Simulation summary

- Al3Ge2La3Rh (space group P31m, #157), neutral Ge_Al, 27-atom cell: vdW-DF2 density of states within about 0.4 eV of the Fermi level 0.471 states/eV per atom